DFT results

Ge₄MoNb (P4/mmm); RPBE; density of states within about 0.2 eV of the Fermi level: 0.314 states/eV per atom